Relaxed structures from a DFT study of the reaction RuCl2(CO)3* → RuCl2(CO)2* + CO* on Ru/Si-terminated CsCl-type RuSi(110) precovered with 5.1 Cl per nm²

They can include metastable forms and reference structures, such as a clean host or a free molecule. Learned potentials proposed many of the starting structures, and made any amorphous part.

A slab (Cl5Ru32Si32), relaxed in rev-vdW-DF2 with the first 32 atoms held:
69
Lattice="10.1525 0 0 -3.3842 9.5719 0 0 0 25" pbc="T T F"
Ru 0.846 1.196 6
Si 3.384 1.196 6
Ru 5.922 1.196 6
Si 8.46 1.196 6
Si 0 3.59 6
Ru 2.538 3.59 6
Si 5.076 3.59 6
Ru 7.614 3.59 6
Ru -0.846 5.982 6
Si 1.692 5.982 6
Ru 4.23 5.982 6
Si 6.768 5.982 6
Si -1.692 8.375 6
Ru 0.846 8.375 6
Si 3.384 8.375 6
Ru 5.922 8.375 6
Si 0 0 8.072
Ru 2.538 0 8.072
Si 5.076 0 8.072
Ru 7.614 0 8.072
Ru -0.846 2.393 8.072
Si 1.692 2.393 8.072
Ru 4.23 2.393 8.072
Si 6.768 2.393 8.072
Si -1.692 4.786 8.072
Ru 0.846 4.786 8.072
Si 3.384 4.786 8.072
Ru 5.922 4.786 8.072
Ru -2.538 7.179 8.072
Si 0 7.179 8.072
Ru 2.538 7.179 8.072
Si 5.076 7.179 8.072
Ru 4.216 5.958 10.044
Ru 0.838 1.214 10.121
Ru 5.918 1.186 10.135
Ru 2.544 3.569 10.088
Si 5.069 3.581 10.147
Ru 7.622 3.567 10.074
Ru -0.863 5.983 10.12
Ru 0.852 8.372 10.1
Ru 5.951 8.403 10.06
Si 3.355 1.194 10.182
Si 8.473 1.191 10.22
Si 0 3.594 10.161
Si 1.7 5.988 10.203
Si 6.731 6.006 10.204
Si -1.709 8.368 10.186
Si 3.44 8.352 10.175
Ru 5.877 4.745 12.093
Ru 0.834 4.771 12.122
Ru 2.649 7.212 12.133
Ru -0.874 9.521 12.139
Si 4.931 0.08 12.188
Si 6.883 2.368 12.214
Ru -0.848 2.51 12.171
Ru 4.208 2.472 12.161
Si 3.356 4.881 12.179
Si 0.057 7.181 12.193
Ru 7.522 7.176 12.174
Ru 4.252 9.481 12.162
Si 6.696 9.527 12.233
Si 1.772 2.35 12.282
Si 8.419 4.82 12.297
Si 5.113 7.078 12.868
Cl 2.589 9.034 14.135
Cl 5.668 2.955 14.195
Cl 0.537 2.92 14.267
Cl -1.872 5.91 14.323
Cl 5.017 6.924 14.982
